Simulation summary

formula & symmetry & case & functional & surface energy σ [J m-2] \\
\hline
Al2 Mn1 Te4 (001) & I-42m, no. 121 & terminated by a half-occupied layer of Mn over 2 Te & r2SCAN+rVV10 & 0.5 \\
As1 Cu1 Li2 (10-10) & P63/mmc, no. 194 & terminated by a half-occupied layer of Cu over Li2As & r2SCAN meta-GGA & 0.8 \\
Fe1 O11 P3 (11-1) & C2/c, no. 15 & terminated by O over a half-occupied layer of O, O, P, a half-occupied layer of O, O, O and P & r2SCAN+U & 0.3 \\
Ge1 In1 Te3 (10-11) & P-31m, no. 162 & terminated by Te over In & r2SCAN+rVV10 & 0.3 \\